First-principles data

| formula | system | method | remark | smallest-magnitude principal value of the ¹³⁹La hyperfine tensor [MHz] | lanthanum-139 principal hyperfine constant A_2 (second largest in magnitude) [MHz] | ¹³⁹La A-tensor principal component (largest in magnitude) [MHz] |
|---|---|---|---|---|---|---|
| hexagonal La2O3 | complex formed by a N-for-O substitution and a H interstitial defect, charge +1, spin 1/2, on the O site with 6 La at a mean 2.73 Å, about C1 symmetry, nucleus: La with 6 O at 2.27 to 2.69 Å, 1 H at 2.52 Å and 1 N at 2.92 Å, 2.92 Å from the atom with the most spin | HSE | this charge is never the stable one; the isotropic part lacks core polarization | -9.52 | -9.92 | 41.2 |